r2SCAN predicts that NaFe2Pd6 (C2/m) has a mean atomic volume of 15 A^3/atom.
r2SCAN gives Mn2BeB2 (Cmmm) a mean atomic volume of 8 A^3/atom.